Computed values

hexagonal GaVO₃ (101̄0) (P6₃/mmc), top layer GaO₂, then V₂O₂; r2SCAN+U; perpendicular relaxation of the outermost gallium atoms away from the slab's central plane: -0.13 angstrom; perpendicular relaxation of the outermost oxygen atoms away from the slab's central plane: -0.03 angstrom